Compound & Symmetry & Theory & Magnetic moment per atom [μ_B/atom] \\
\hline
tetragonal Nb3Cu2 & I4/mmm & r2SCAN & 0.00 \\